First-principles data

Mg3Y3PdAuCu (No. 143), neutral Y on the Mg site, 27-atom cell by DFT (PBEsol) → near-Fermi-level density of states (DOS, window half-width ≈ 0.4 eV) 0.776 states/eV per atom